DFT results

Calculations on a substitutional Ru atom (Ru$_{C}$) in cubic diamond (carbon) (charge +1, spin 1/2, about D2d symmetry, nucleus: Ru with 12 C at 1.82 to 2.58 Å, part of the defect and with the most spin) with HSE06 yield an integrated spin magnetization in the atom's Voronoi volume of 0.789 electrons, a s-orbital spin population in the atom's PAW sphere of 0.007 electrons, a PAW-sphere p spin population of the atom of -0.003 electrons, a N$_d$↑ − N$_d$↓ in the atom's PAW sphere of 0.770 electrons and a f-electron spin density integrated over the atomic PAW sphere of -0.001 electrons.

Calculations on an H atom (neighbours Ga at 1.61 Å (which has 3 O); nearest O at 2.77 and 2.77 Å) at an O vacancy holding one H (charge 0; as H on metal; the missing O was bonded to 2 In and 1 Ga; nearest metals Ga at 1.9 Å, In at 2.3 Å, In at 2.4 Å, In at 2.9 Å and Ga at 3.2 Å) in amorphous InGaZnO$_4$ with a low mass density of 5.24 g cm⁻³ with LAK on r2SCAN geometries (remark: a learned potential made the glass; this form is never the stable one in HSE06) yield a s-orbital spin population in the atom's PAW sphere of 0.010 electrons.